| compound | symmetry | case | theory | result |
|---|---|---|---|---|
| AgZn2GaSe4 | I-42m | carriers: electrons | PBEsol, with HSE06's band energies | percentage of n-type resistivity due to acoustic-phonon scattering, rounded to the nearest 5% 0.00 %; HSE06 electron DOS effective mass 0.13 m0 |
| tetragonal AcTa₂O₆ | P4/mmm | - | DFT (r2SCAN) | density 8.88 g/cm^3; decomposition energy ΔEd (compound minus competing phases) 42 meV/atom; crystal binding energy relative to isolated atoms 7.31 eV per atom; density of states at the Fermi level 0.34 per eV per atom |